Computed values

double perovskite CoFeLa$_2$O$_6$ (R-3, No. 148), uniaxial strain ε = -0.75% along [0001] / HSE / magnetic moment: 0.50 μB per atom
CaGeSe$_2$O$_8$ (R-3m, No. 166) / MACE-MPA-0 (machine-learned potential) / elastic stiffness coefficient c$_{11}$: 63.09 GPa / elastic stiffness coefficient c$_{12}$: 23.75 GPa / elastic stiffness coefficient c$_{13}$: 26.53 GPa / elastic stiffness coefficient c$_{33}$: 166.4 GPa / elastic stiffness coefficient c$_{44}$: -78.77 GPa
AsTe (Fm-3m, No. 225), uniaxial strain ε = +1% along [001] / MACE-MPA-0 (machine-learned potential) / atomic volume: 26.1 A^3/atom
CsRbAg2Br6 (P4/mmm), P4/mmm order with 67% unlike pairs / optB88-vdW / calculated electronic band gap: 0.00 eV